First-principles data

RPBE on r2SCAN geometries run on nickel monosilicide (NiSi) [Pnma, orthorhombic], Co impurity, rich limits from the elemental reference phases or the onset of spontaneous vacancy formation, neglecting secondary compound phases (remark: the same calculation in r2SCAN missed its lab check) finished: Q (V_Ni mechanism, equilibrium, Ni-rich, from the most stable site) = 4.31 eV, Q (V_Ni mechanism, equilibrium, Si-rich, from the most stable site) = 3.38 eV
RPBE on r2SCAN geometries run on nickel monoaluminide (NiAl) [Pm-3m, cubic], In impurity, rich limits from the elemental reference phases or the onset of spontaneous vacancy formation, neglecting secondary compound phases (remark: the same calculation in r2SCAN missed its lab check; this route is in doubt) finished: Q (V_Ni mechanism, equilibrium, Ni-rich, from the most stable site) = 5.87 eV, Q (V_Al mechanism, equilibrium, Ni-rich, from the most stable site) = 2.35 eV, Q (V_Ni mechanism, equilibrium, Al-rich, from the most stable site) = 2.75 eV, Q (V_Al mechanism, equilibrium, Al-rich, from the most stable site) = 3.39 eV